DFT (r2SCAN) predicts that Fe2P-type Pt2Ge [P-62m] has a density of 16.55 g/cm³, an energy above competing phases of 68 meV/atom, a cohesive energy of 5.44 eV/atom and a states at Fermi level of 0.19 per eV per atom. r2SCAN+rVV10 gives Na2RuONBr5 [No. 62] a density of 3.68 g/cm³, an energy above competing phases of 74 meV/atom and a cohesive energy of 3.34 eV/atom. DFT (r2SCAN) predicts that LaBiMoO6 [No. 54] has a density of 6.83 g/cm³ and a cohesive energy of 5.66 eV/atom. r2SCAN+rVV10 predicts that InGaS [P-3m1] has a density of 5.13 g/cm³, an energy above competing phases of 128 meV/atom, a cohesive energy of 3.31 eV/atom and a states at Fermi level of 0.25 per eV per atom. DFT (r2SCAN) gives Tl3PbSe4 [Pm-3m] a density of 8.45 g/cm³, a cohesive energy of 2.81 eV/atom and a states at Fermi level of 0.53 per eV per atom. r2SCAN+U predicts that MnF4 [No. 212] has a density of 2.66 g/cm³ and an energy above competing phases of 18 meV/atom. DFT (r2SCAN) predicts that LiLuPb [P63mc] has a density of 9.57 g/cm³, a cohesive energy of 3.47 eV/atom and a states at Fermi level of 0.183 per eV per atom. DFT (r2SCAN) gives RbCa2Nb3O10 [P4/mmm] a density of 4.37 g/cm³, an energy above competing phases of 46 meV/atom and a cohesive energy of 6.30 eV/atom. r2SCAN+rVV10 predicts that KLiBe2F6 [No. 1] has a density of 2.43 g/cm³, an energy above competing phases of 19 meV/atom and a cohesive energy of 4.96 eV/atom. r2SCAN+rVV10 gives BaP2 [No. 14] a density of 4.14 g/cm³, an energy above competing phases of -5 meV/atom and a cohesive energy of 4.12 eV/atom. DFT (r2SCAN) predicts that cubic K2LiAlF6 has a density of 3.15 g/cm³ and a cohesive energy of 4.71 eV/atom. In the lab, K2LiAlF6 (high-temperature form, P3m1) shows a density of 2.998 g/cm³ (single crystal, X-ray density, X-ray diffraction). DFT (r2SCAN) gives LaScSi [No. 139] a density of 4.56 g/cm³, an energy above competing phases of -27 meV/atom, a cohesive energy of 4.91 eV/atom and a states at Fermi level of 0.55 per eV per atom. DFT (r2SCAN) predicts that CaMg2Au [Cmcm] has a density of 4.97 g/cm³, an energy above competing phases of -8 meV/atom, a cohesive energy of 2.76 eV/atom and a states at Fermi level of 0.46 per eV per atom. DFT (r2SCAN) gives Cs2SiOTe2 [P21/m] a density of 4.00 g/cm³, an energy above competing phases of 72 meV/atom and a cohesive energy of 3.71 eV/atom. vdW-DF3-opt2 predicts that AgBiTeI2 [No. 156] has a density of 6.30 g/cm³ and an energy above competing phases of 29 meV/atom. DFT (r2SCAN) predicts that Na2Be2AsP [No. 187] has a density of 2.63 g/cm³, an energy above competing phases of 8 meV/atom and a cohesive energy of 3.22 eV/atom.